Nb2Co3Ge (P63/mmc), (10-10) surface by r²SCAN → work function 4.67 eV
InGa3O6 (P-1), Al incorporated on the Ga sublattice (Al_Ga) by r2SCAN, against HSE06's band edges → defect's donor level, below the conduction-band bottom 3.08 eV, defect's deepest level, from the nearer band edge 0.68 eV
Cs4RhO5 (I4) by HSE06 → theoretical band gap 2.02 eV
In2TeO6 (P321), neutral O vacancy by r2SCAN+rVV10 → change of the net moment by a vacancy 0.00 μB
defect chalcopyrite zinc aluminum telluride, neutral vacant Al site (Va_Al), Al-rich limit by r2SCAN+rVV10 → formation energy 2.80 eV
InNb3O9 (P21/m) by r2SCAN+rVV10 → shear modulus 42 GPa, Young's modulus 116 GPa
Mg5Ta3N8 (R-3m) by r2SCAN+rVV10 → net magnetic moment 0.00 μB per atom
Pd4Se (P-421c) by r²SCAN → adsorption energy of H by r2SCAN -0.60 eV, adsorption energy of CO by r2SCAN -2.02 eV, adsorption energy of H less that of CO by r2SCAN 1.42 eV